Calculated properties

anti-CdCl2-type Y2C
functional: DFT (r2SCAN)
lattice constant a: 3.617 Å
unit cell dimension c: 18.40 Å
density: 4.536 g/cc
average nearest-neighbor distance: 2.486 Å
minimum distance from Y to any other atom: 2.486 Å
measured: a = 3.617, c = 17.96 Å (anti-CdCl2 type)